DFT results

When CdTe (F-43m) with Br on 6.25% of the Te sites (9.0×10²⁰ cm⁻³) (periodic array of neutral dopants, at the undoped r2SCAN+rVV10 lattice, no spin-orbit coupling) is calculated with LAK on r2SCAN geometries (remark: not checked against measurements; the sampled k-points may miss some valleys), the Fermi level above the conduction band edge (undoped host with as many electrons in jellium) is 1.094 eV.